DFT results

Formula	System	Method	Remark	Result
Al(111) bearing 0.9 terrace Cl per nm²	etch step *Al + *Cl → AlCl(g) (the Al is an adatom, and takes Cl from the terrace), in-plane supercell area: 1.10 nm2	RPBE//r²SCAN+rVV10	not checked against measurements	ΔE_rxn (to separated products) 0.56 eV; reaction energy to the adsorbed products, before desorption -0.06 eV; E_des(product) 0.62 eV; reaction energy to the adsorbed product in its most stable configuration found -0.58 eV; product desorption energy from the most stable adsorption geometry found 1.14 eV
a-HfO₂ slab with 6.7 surface OH per nm²	reaction O-H* + HfI4 → O-HfI3* + HI at a full inhibitor layer of trimethoxy(propyl)silane (bound by Si(nPr)(OMe)3 + H* → SiC5H13O2* + CH4O; 2.5 per nm²), 1.19 nm² periodic slab model	optB88-vdW//r²SCAN+rVV10	not checked against measurements; one patch of a glass that a learned potential made	reaction energy from the separated reactants to the adsorbed products -0.78 eV
otherwise clean Si0.5Ge0.5(001)-2×1, strained to the lattice of Si (−2.0%)	reaction H* + H* → H2(g) (recombinative desorption) at the two atoms of one dimer (Ge-H and Ge-H), 2.36 nm² cell	r²SCAN+rVV10	not checked against measurements; one random arrangement of the alloy; other bonds change too; the surface rearranged as it relaxed	reaction energy with products at infinite separation 1.22 eV; reaction energy to the adsorbed products, before desorption 1.15 eV; energy required to desorb the gaseous product 0.07 eV
SiH₂Cl₂(ads) → SiHCl₂(ads) + H(ads) on Si-terminated NiSi₂(111)	-	r²SCAN+rVV10//rev-vdW-DF2	not checked against measurements	surface reaction energy ΔE, each adsorbate in its own cell -0.96 eV
hydrogenated amorphous silicon carbide (SiC:H) with 42% H (modelled as Si40C44H60)	reaction Si-H + H2O → Si-OH + H2 of one molecule with one Si-H bond, at one 1.48 Å bond picked as typical, with the attacked Si bonded to H at 1.48, C at 1.92, C at 1.93 and C at 2.03 Å, and the leaving H to 1 Si	PBE0-D3(BJ) on r²SCAN+rVV10 geometries	the same calculation in r2SCAN+rVV10 missed its lab check on reaction energies; the glass is a bond-switching model	ΔE_r (free gas + empty glass → reacted glass + free gaseous byproduct, < 0 if favorable) -0.53 eV
scission of chemisorbed CH₃CC into adsorbed CH₂CC and adsorbed H on CsCl-type RuSi(110) with Ru/Si termination	-	RPBE//rev-vdW-DF2	not checked against measurements	surface reaction energy ΔE, each adsorbate in its own cell 0.55 eV
reaction CHC* → CH* + C* on Si-terminated HfSi(210) (axes b < c < a)	-	r²SCAN+rVV10//rev-vdW-DF2	not checked against measurements; the surface itself rearranges	surface reaction energy ΔE, each adsorbate in its own cell 0.58 eV
breakdown of Rh(CH₃)Cl₂ already adsorbed on Al/Rh-terminated RhAl(110) into RhCl₂* and CH₃*	-	r²SCAN+rVV10//rev-vdW-DF2	this method puts whole depositions too far uphill	surface reaction energy ΔE, each adsorbate in its own cell -0.41 eV
amorphous SiO₂ with one OH group per six Si atoms (Si₃₆O₇₅H₆ model)	reaction Si-O + NH3 → Si-NH2 + H-O of one molecule with one Si-O bond, for one representative 1.61 Å Si–O bond, attacked Si coordinated by 4 O, leaving O by 2 Si, Si–O–Si angle 134°	PBE0-D3(BJ) on r²SCAN+rVV10 geometries	the same calculation in r2SCAN+rVV10 missed its lab check on reaction energies; the glass is a bond-switching model	reaction energy ΔE referenced to the isolated molecule and the bare glass, negative if favorable 1.06 eV
hydrogenated amorphous silicon nitride (a-SiN:H, 20 at.% H, Si₄₄N₆₂H₂₆ supercell)	reaction Si-N + HF → Si-F + H-N of one molecule with one Si-N bond, typical-bond average, N = 3	rev-vdW-DF2 on r²SCAN+rVV10 geometries	the same calculation in r2SCAN+rVV10 missed its lab check on reaction energies; the glass is a bond-switching model; many such bonds gave no path; at some sites the attacked bond doesn't fully break	reaction energy ΔE referenced to the isolated molecule and the bare glass, negative if favorable 0.48 eV
reaction Mo(PhEt)2* + O* → Mo(PhEt)* + cyclo[C(CH2CH3)(O)CHCHCHCHCH]* on Mo(321)	PhEt: ethylbenzene	optB88-vdW//rev-vdW-DF2	this method puts whole depositions too far uphill	surface reaction energy ΔE, each adsorbate in its own cell 1.15 eV
the reaction CH3C(CH)CC(CH2)CH3* → CH3C(CH)CC(CH)CH3* + H* on Ru(10-11)	-	rev-vdW-DF2	not checked against measurements	surface reaction energy ΔE, each adsorbate in its own cell -0.42 eV
CH₂NH(ads) → CHNH(ads) + H(ads) on Al-terminated γ-TiAl(110)	-	r²SCAN+rVV10//rev-vdW-DF2	not checked against measurements; the slab's lower magnetic state isn't used	surface reaction energy ΔE, each adsorbate in its own cell -0.41 eV
amorphous Si3N4 with 4.3 NH2 and 4.3 NH per nm²	reaction Ru(tmm)(CO)3 → Ru(tmm)(CO)2* + CO (Ru(tmm)(CO)3 = tricarbonyl(trimethylenemethane)ruthenium) at a full inhibitor layer of benzotriazole (bound by benzotriazole + NH2* → C6H4N3* + NH3; 3.4 per nm²), less one molecule per cell,, 1.16 nm² cell	rev-vdW-DF2//r²SCAN+rVV10	not checked against measurements; its edge-sharing tetrahedra may be unusually reactive; one patch of a glass that a learned potential made; the slab has a lower form	reaction energy from the separated reactants to the adsorbed products 0.68 eV; net reaction energy with reactants and products at infinite separation 0.81 eV
reaction Ti(N(CH3)2)Cl2* → Ti(N(CH3)2)Cl* + Cl* on N/Ti-terminated TiN(100)	-	r²SCAN+rVV10//rev-vdW-DF2	this method puts whole depositions too far uphill	surface reaction energy ΔE, each adsorbate in its own cell 0.62 eV
bare α-Al2O3(0001)	etch step *OH + *OH → *O + H2O(g) (H2O forming from OH and a neighbouring OH; once the site has reacted with 2 HF), 1.37 nm² cell	RPBE//r²SCAN+rVV10	not checked against measurements; the initial surface may have a lower form	ΔE_rxn (to separated products) 1.66 eV; reaction energy to the adsorbed products, before desorption 1.11 eV